Computed values

r²SCAN+U gives the MnSc2SnO6 (01-12) surface (R3) (terminated by 2 O over Mn, from the bulk band edges) an electron affinity χ of 2.58 eV. r2SCAN gives the CrNb2Se4 (40-1) surface (C2/m) (terminated by Se over Nb) an E_vac − EF of 5.14 eV. r²SCAN+rVV10 with HSE06 band edges gives carbon at the nitrogen position (C_N) in Zn(N3)2 (P21/c) (site 4e at 0.41 0.57 0.82) a FWHM at room temperature of the luminescence from electron capture by a centre of charge 0 of 0.55 eV. HSE06 gives tantalum at the carbon position (Ta_C) in Si2(CN2)N2 (Aea2) a ZPL (h⁺ capture at q = 0) of 3.23 eV, a structural relaxation energy after a defect of charge 0 captures a hole of 1.92 eV, a mean phonon energy ħω for hole capture at q = 0 of 90 meV, a lower bound on the Huang–Rhys factor S for hole capture in charge state 0 of 21.3, a classical hole capture barrier from the configuration coordinate diagram (initial charge 0) of 0.23 eV and an Eem (radiative h⁺ capture, initial charge 0) of 1.31 eV. r²SCAN+rVV10 with HSE06 band edges predicts that an indium antisite on the gallium site (In_Ga) in CuAu-type In0.5Ga0.5As (in the growth that favours it most) has a formation energy for EF in the middle of the band gap of -0.05 eV. r2SCAN predicts that the BaSi2 (10-10) surface (P6/mmm) (terminated by half a plane of Ba over Si) has an E_vac − EF of 1.82 eV. HSE06 gives the ordered Cd0.5Zn0.5GeAs2 (001) surface (I-4) (terminated by half a plane of As over CdGe, from the bulk band edges) an ionization potential (IP) of 5.26 eV. r²SCAN+rVV10 predicts that ZnIn2TeS3 (P2/m) has a computed minimum direct band gap of 1.27 eV and a computed band gap with SOC of 1.17 eV. HSE06 gives the YB3O6 (100) surface (Ibam) (terminated by 2 O over B, from the bulk band edges) an ionization potential (IP) of 7.87 eV. r²SCAN with HSE06 band edges predicts that a missing sulfur atom (v_S) in Mg2ZnS3 (Cc) (site 4a at 0.38 0.08 0.13, in the growth that favours it most) has a formation energy for EF in the middle of the band gap of 2.23 eV. r2SCAN predicts that a neutral missing nickel atom (v_Ni) in CaNi2As2 (I4/mmm) (Ni-rich) has a defect formation energy without geometry optimisation of 0.37 eV and a Δμ_tot of 0.0 Bohr magnetons. PBE0 predicts that the complex formed by magnesium at the silicon position and sulfur at the oxygen position (Mg_Si–S_O) in alpha-quartz SiO2 (remark: Mg_Si–S_O(+1) may not be converged) has a metastable (+2/+1) charge transition level above the VBM of 3.00 eV and a metastable (+1/0) charge transition level above the VBM of 3.00 eV. HSE06 predicts that the (10-1) surface of Sc2Te3 (C2/m) (ending in Sc2Te3 over Sc2Te3, from the bulk band edges) has an electron affinity χ of 4.44 eV. HSE06 predicts that the (110) surface of Ru2Si3 (Pbcn) (ending in Si over Si and Si, from the bulk band edges) has an ionization potential (IP) of 5.03 eV. r²SCAN with HSE06 band edges predicts that N on O's site in NaZnPO4 (P21/c) (site 4e at 0.31 0.64 0.09) has a (0/-1) charge transition level above the VBM of 2.97 eV and a (0/-1) charge transition level below the CBM of 2.90 eV. HSE06 gives the Ca4AsNSe (110) surface (I4mm) (terminated by half a plane of Ca over Ca2AsNSe, from the bulk band edges) an ionization potential (IP) of 2.47 eV. r²SCAN+rVV10 with HSE06 band edges predicts that CdIn4As4Se (R3m) has a p-type pinning level above the valence band edge of 0.14 eV and an n-type pinning energy below the conduction band minimum of -0.61 eV. r2SCAN predicts that YZr3N4 (Cmmm) has a computed Eg of 0.00 eV. HSE06 predicts that tellurium at the antimony position (Te_Sb) in CoSbS3 (Pnma) (remark: further charges may be stable) has a (+1/-1) charge transition level above the VBM of 0.68 eV and a (+1/-1) charge transition level below the CBM of 0.38 eV. r2SCAN gives the Na2Pr4O2Cl9 (10-1) surface (P21/m) (terminated by 2 Cl over Cl) (remark: 4f levels left out) a scalar surface stress ½ Tr f (positive if tensile) of 0.2 N/m. r²SCAN+rVV10 with HSE06 band edges gives dysprosium at the cadmium position (Dy_Cd) in Cd3Se2S (Cc) (site 4a at 0 0.08 0) (remark: 4f levels left out) a (+1/0) charge transition level above the VBM of 1.67 eV and a (+1/0) charge transition level below the CBM of 0.02 eV. r²SCAN with HSE06 band edges predicts that Lu vacancy in zircon-type LuVO4 (I41/amd) (in the growth that favours it most) (remark: further charges may be stable) has a formation energy for EF in the middle of the band gap of 4.95 eV. r2SCAN predicts that an isolated Ba impurity in Ca2W2N5 (C2/m) (remark: it replaces Ca; with a chemical potential of -2.83 eV for the replaced atom) has an E_sol relative to the pure solute element of -2.40 eV. r2SCAN gives the (010) surface of BeSiAsP (Cc) (ending in BeP over SiAs, from the bulk band edges) an ionization potential (IP) of 5.55 eV. HSE06 predicts that C on O's site next to C on O's site in beta-Ga2O3 (C2/m) (remark: C_O–C_O(+4) may not be converged; the host may rearrange around C_O–C_O(+4)) has a net spin moment at charge +4 of 0 Bohr magnetons. r2SCAN gives the B2 ScPt (110) surface (terminated by ScPt over ScPt) a scalar surface stress ½ Tr f (positive if tensile) of 2.2 N/m. r2SCAN predicts that the Gd2Cu(SO4)2(TeO3)2 (001) surface (P-1) (terminated by Gd over O) has an outward shift δz of outer Gd atoms with respect to mid-slab of -0.47 angstrom. HSE06 predicts that interstitial S in zinc-blende ZnS (F-43m) has a (+1/0) charge transition level above the VBM of 0.61 eV, a (+1/0) charge transition level below the CBM of 2.76 eV, a (0/-2) charge transition level above the VBM of 3.33 eV and a (0/-2) charge transition level below the CBM of 0.04 eV. r2SCAN gives the random-alloy phase of LaSc0.125In0.875O3 (Pnma) a mean In–O NN distance of 2.17 angstrom and a mean Sc–O NN distance of 2.12 angstrom. r2SCAN gives the La5N4F (001) surface (Immm) (terminated by half a plane of LaF over N) a specific surface energy of 0.76 J/m2. r²SCAN+U predicts that the Ca2ScMoO6 (010) surface (P21/c) (terminated by O over O and Ca) has a scalar surface stress ½ Tr f (positive if tensile) of -0.5 N/m. r²SCAN with HSE06 band edges gives chlorine at the sulfur position (Cl_S) in CuPt2S4 (P2/m) (site 2m at 0.25 0 0.76, in the growth that favours it most) a formation energy E_f of the defect with charge +1 for a Fermi level at the top of the valence band of 0.38 eV, a formation energy E_f of the defect with charge 0 for a Fermi level at the top of the valence band of 1.23 eV and a formation energy E_f of the defect with charge -1 for a Fermi level at the top of the valence band of 2.31 eV.